Calculated properties

Crystal & Space group & Functional & E_form [eV/atom] \\
\hline
Ni1 O6 Ru1 Sr2 & #87 & r²SCAN & -2.01 \\
Mg4N2Se & R-3m & r2SCANh & -0.89 \\
ScAuSi & P-62m & r²SCAN & -0.80 \\
Ga1 Nb1 Rh2 & #225 & r²SCAN & -0.56 \\